DFT results

orthorhombic Ga16Al16BiAs31 (Fmm2, No. 42) was studied in HSEsol, where its magnetic moment equals 0.0 μB/atom. A neutral In monovacancy in tetragonal AgIn2SbTe2 (I-4m2, No. 119) (indium-rich environment) was studied in r²SCAN+rVV10, where its formation energy equals 2.0 eV. Within HSE06 with spin-orbit coupling where it matters, at 300 K, BaIn2Sb4 (Pnma) is found to have a density-of-states mass of the holes in HSE06 of 0.29 mₑ. A neutral Mn monovacancy in tetragonal TaMnIr2 (P4/mmm, No. 123) was studied in DFT-r2SCAN, where its change of the net moment by a vacancy equals 6.13 μB. Within r²SCAN+rVV10, the hexagonal Hf5NiPb3 (11-20) surface (P63/mcm, No. 193) (ISPIN = 1) is found to have a surface energy of 1.6 J/m2. Within DFT-r2SCAN, tetragonal Pt5InSi (P4/mmm, No. 123) is found to have a magnetic moment of 0.0 μB/atom. Within DFT-r2SCAN, triclinic Hf24Mo8C32N (P1, No. 1) (ISPIN = 1) is found to have a volume of 12 Å³/atom. Within r²SCANh, La17Bi6ScO36 (P1) (remark: with spin-orbit coupling) is found to have an energy above competing phases of 92 meV/atom. orthorhombic Er4O4S3 (Amm2, No. 38) was studied in DFT-r2SCAN, where its electronic permittivity by r2SCAN equals 5.61. hexagonal RbSc3S4 (P63/mmc, No. 194) was studied in DFT-r2SCAN, where its mean surface energy of the equilibrium shape equals 0.65 J/m², its share of the equilibrium shape on its main form of face equals 38 %, its flatness of the equilibrium shape equals 1.45, its elongation of the equilibrium shape equals 1, its sphericity of the equilibrium shape equals 0.90 and its formation energy of a 5 nm particle equals -1.934 eV per atom. orthorhombic YCoC2 (Amm2, No. 38) was studied in DFT-r2SCAN, where its magnetic moment equals 0.0 μB/atom. A C interstitial in orthorhombic Bi2MoO6 (Aea2, No. 41) was studied in r²SCAN, against HSE06's band edges, where its defect's donor level, below the conduction-band bottom equals 0.10 eV and its defect's deepest level, from the nearer band edge equals 0.95 eV.